Formula; Symmetry; Case; Functional; Remark; Surface energy [J/m2]
Zn3Au2PdZr3(10-10); P-62m; film thickness 12.9 Å; hybrid DFT (HSE06); doubtful: it includes the strain energy of another functional's geometry; 1.91
Al5Ti(010); C2/m; film thickness 4.3 Å; DFT-PBEsol; -; 1.07
ZnNdAsO(100); P4/nmm; film thickness 4.0 Å; PBEsol+SOC; -; 0.82
CaSrBa2(110); P4mm; film thickness 6.8 Å; r2SCAN+D3(BJ)-ATM+SOC; doubtful: it includes the strain energy of another functional's geometry; 0.40
Ag2AuPt(11-20); P-6m2; film thickness 7.0 Å; DFT-PBEsol; -; 1.44
Al3Cu2CoZrSc2(010); Amm2; film thickness 11.3 Å; hybrid DFT (HSE06); doubtful: it includes the strain energy of another functional's geometry; 1.51
WYN3(010); C2/m; film thickness 3.6 Å; hybrid DFT (HSE06); -; 1.09
Sc2NiIn; P4/mmm; (110) surface, 11.2 Å film; hybrid DFT (HSE06); doubtful: it includes the strain energy of another functional's geometry; 1.20
Ti3B4(010); Immm; film thickness 8.1 Å; DFT (r2SCAN); -; 3.81
NaCdSbS3; C2/c; (001) surface, 16.5 Å film; HISS; doubtful: it includes the strain energy of another functional's geometry; 0.10
Pb2HgBr4(110); C2/m; film thickness 4.2 Å; DFT-PBEsol; -; 0.12
SbTeSe(100); C2/m; film thickness 12.5 Å; hybrid DFT (HSE06); doubtful: it includes the strain energy of another functional's geometry; 0.29
Al2VTi(110); P4/mmm; film thickness 3.8 Å; SevenNet-l3i5 (machine-learned potential); -; 1.72
Fe6ZrGe4; R-3m; (0001) surface, 13.1 Å film; r2SCAN+rVV10; not the ground state; 1.78
SrFeO2Cl; C2/m; (100) surface, 9.5 Å film; DFT (r2SCAN); not the ground state; 0.72
AuCu2NiSn2; C2/m; (100) surface, 19.5 Å film; hybrid DFT (HSE06); doubtful: it includes the strain energy of another functional's geometry; 0.91